With r²SCAN, we obtain for orthorhombic Ca<sub>2</sub>ZnCrN<sub>4</sub> (Pmn2<sub>1</sub>, orthorhombic) a ∂E<sub>g</sub>/∂p of 8.4 meV/GPa, a computed bandgap volume deformation potential α<sub>V</sub> of -0.99 eV, a computed volume deformation potential of the minimum direct band gap of -1.14 eV and a modulus of hydrostatic compression of 119 GPa.

Calculations on triclinic Zn<sub>2</sub>Mn(PO<sub>4</sub>)<sub>2</sub> (P-1, triclinic) with r2SCAN+U yield a ∂E<sub>g</sub>/∂p of 10.7 meV/GPa, a computed bandgap volume deformation potential α<sub>V</sub> of -0.91 eV, a computed volume deformation potential of the minimum direct band gap of -0.78 eV, a normalized volume derivative of the magnetic moment, (V/M)(dM/dV) of 0.00 and a modulus of hydrostatic compression of 85.4 GPa.

With r²SCAN, we obtain for rhombohedral Zr<sub>2</sub>Ru<sub>3</sub>Sb<sub>2</sub> (R3m, rhombohedral) a ∂E<sub>g</sub>/∂p of 7.1 meV/GPa, a computed bandgap volume deformation potential α<sub>V</sub> of -1.28 eV, a computed volume deformation potential of the minimum direct band gap of -1.19 eV and a modulus of hydrostatic compression of 180 GPa.

Calculations on BiMnSbO6 (P-31c) with r2SCAN+U yield a ∂E<sub>g</sub>/∂p of -8.7 meV/GPa, a computed bandgap volume deformation potential α<sub>V</sub> of 1.30 eV, a computed volume deformation potential of the minimum direct band gap of 1.41 eV, a normalized volume derivative of the magnetic moment, (V/M)(dM/dV) of 0.35 and a modulus of hydrostatic compression of 149 GPa.

With r²SCAN, we obtain for orthorhombic Sr<sub>3</sub>CaO<sub>4</sub> (Cmmm, orthorhombic) a ∂E<sub>g</sub>/∂p of -7.5 meV/GPa, a computed bandgap volume deformation potential α<sub>V</sub> of 0.74 eV, a computed volume deformation potential of the minimum direct band gap of 0.68 eV and a modulus of hydrostatic compression of 98.1 GPa.

Calculations on trigonal Ca<sub>2</sub>VO<sub>3</sub> (P-3m1, trigonal) with r2SCAN+U yield a ∂E<sub>g</sub>/∂p of -16.2 meV/GPa, a computed bandgap volume deformation potential α<sub>V</sub> of 2.22 eV, a computed volume deformation potential of the minimum direct band gap of 2.18 eV, a normalized volume derivative of the magnetic moment, (V/M)(dM/dV) of 0.23 and a modulus of hydrostatic compression of 137 GPa.

With r²SCAN, we obtain for potassium Kurrol's salt (KPO<sub>3</sub>) a ∂E<sub>g</sub>/∂p of 109 meV/GPa, a computed bandgap volume deformation potential α<sub>V</sub> of -3.06 eV, a computed volume deformation potential of the minimum direct band gap of -3.06 eV and a modulus of hydrostatic compression of 28.1 GPa.

Calculations on triclinic C<sub>9</sub>H<sub>6</sub>O<sub>2</sub> (P-1, triclinic) with r2SCAN+rVV10 yield a ∂E<sub>g</sub>/∂p of -141 meV/GPa, a computed bandgap volume deformation potential α<sub>V</sub> of 1.66 eV, a computed volume deformation potential of the minimum direct band gap of 1.73 eV and a modulus of hydrostatic compression of 11.8 GPa.

With r²SCAN, we obtain for HoCuS2 (Pnma) (remark: 4f levels left out) a ∂E<sub>g</sub>/∂p of -16.2 meV/GPa, a computed bandgap volume deformation potential α<sub>V</sub> of 1.29 eV, a computed volume deformation potential of the minimum direct band gap of 0.46 eV and a modulus of hydrostatic compression of 79.6 GPa.

Calculations on triclinic CuMg<sub>2</sub>TeO<sub>6</sub> (P1, triclinic) with r²SCAN yield a ∂E<sub>g</sub>/∂p of -40.8 meV/GPa, a computed bandgap volume deformation potential α<sub>V</sub> of 5.33 eV, a computed volume deformation potential of the minimum direct band gap of 5.05 eV, a normalized volume derivative of the magnetic moment, (V/M)(dM/dV) of 0.08 and a modulus of hydrostatic compression of 131 GPa.

Calculations on rhombohedral Na<sub>2</sub>Hf(OH)<sub>6</sub> (R-3, rhombohedral) with r2SCAN+rVV10 yield a ∂E<sub>g</sub>/∂p of 119 meV/GPa, a computed bandgap volume deformation potential α<sub>V</sub> of -4.39 eV, a computed volume deformation potential of the minimum direct band gap of -3.82 eV and a modulus of hydrostatic compression of 36.8 GPa.

Calculations on cubic Mn<sub>2</sub>Sb<sub>2</sub>O<sub>7</sub> (Fd-3m, cubic) with r2SCAN+U yield a ∂E<sub>g</sub>/∂p of 31.7 meV/GPa, a computed bandgap volume deformation potential α<sub>V</sub> of -5.51 eV, a computed volume deformation potential of the minimum direct band gap of -5.54 eV, a normalized volume derivative of the magnetic moment, (V/M)(dM/dV) of 0.08 and a modulus of hydrostatic compression of 174 GPa.